First-principles data

According to optB86b-vdW, Rb2MnI6 (Fm-3m) (remark: doubtful: it includes the strain energy of another functional's geometry) has an enthalpy of formation of -1.2 eV/atom.
According to rev-vdW-DF2, Sn2Ge2SeTe3 (No. 6) (under uniaxial strain of -1.6% in the [010] direction) (remark: doubtful: the gap is so narrow that the bands may be crossed or inverted) has a computed bandgap energy of 0.1 eV.